Calculated properties

According to ωB97X-D3(BJ), gaseous MgCl(OEt)⁺ (doublet, cation of: chloro(ethoxo)magnesium) has a Hirshfeld charge on the Mg atom of 0.91 e, a Hirshfeld charge on the Cl atom of -0.28 e, a Hirshfeld charge on the ethoxo ligand of 0.38 e, a Hirshfeld spin population on the Mg atom of 0.02, a Hirshfeld spin population on the Cl atom of 0.00 and a Hirshfeld spin population on the ethoxo ligand of 0.98.

At the ωB97X-D3(BJ) level, gaseous Mg(EtCp) (name: (ethylcyclopentadienyl)magnesium) shows a Hirshfeld charge on the Mg atom of 0.25 e, a Hirshfeld charge on the ethylcyclopentadienyl ligand of -0.25 e, a Hirshfeld spin population on the Mg atom of 0.92 and a Hirshfeld spin population on the ethylcyclopentadienyl ligand of 0.09.

At the ωB97X-D3(BJ) level, gaseous Mg(NH2)2 (name: diamidomagnesium) shows a Hirshfeld charge on the Mg atom of 0.70 e and a Hirshfeld charge on each amido ligand of -0.35 e.

At the ωB97X-D3(BJ) level, gaseous Mg(NMe2)⁺ (triplet, cation of: (dimethylamido)magnesium) (remark: a ground state's spin is unsure) shows a Hirshfeld charge on the Mg atom of 0.65 e, a Hirshfeld charge on the dimethylamido ligand of 0.35 e, a Hirshfeld spin population on the Mg atom of 0.95 and a Hirshfeld spin population on the dimethylamido ligand of 1.05.

According to ωB97X-D3(BJ), gaseous Mg(OEt) (name: ethoxomagnesium) has a Hirshfeld charge on the Mg atom of 0.42 e, a Hirshfeld charge on the ethoxo ligand of -0.42 e, a Hirshfeld spin population on the Mg atom of 0.97 and a Hirshfeld spin population on the ethoxo ligand of 0.03.

At the ωB97X-D3(BJ) level, gaseous MgEt(NH2)⁻ (doublet, anion of: amido(ethyl)magnesium) shows a Hirshfeld charge on the Mg atom of -0.03 e, a Hirshfeld charge on the ethyl ligand of -0.50 e, a Hirshfeld charge on the amido ligand of -0.46 e, a Hirshfeld spin population on the Mg atom of 0.83, a Hirshfeld spin population on the ethyl ligand of 0.12 and a Hirshfeld spin population on the amido ligand of 0.06.

At the ωB97X-D3(BJ) level, gaseous MgCl(OiPr)⁺ (doublet, cation of: chloro(isopropoxo)magnesium) shows a Hirshfeld charge on the Mg atom of 0.88 e, a Hirshfeld charge on the Cl atom of -0.29 e, a Hirshfeld charge on the isopropoxo ligand of 0.40 e, a Hirshfeld spin population on the Mg atom of 0.02, a Hirshfeld spin population on the Cl atom of 0.00 and a Hirshfeld spin population on the isopropoxo ligand of 0.98.

According to ωB97X-D3(BJ), gaseous MgH(tBu) (name: (tert-butyl)hydridomagnesium) has a Hirshfeld charge on the Mg atom of 0.57 e, a Hirshfeld charge on the lone H on the central Mg of -0.26 e and a Hirshfeld charge on the tert-butyl ligand of -0.31 e.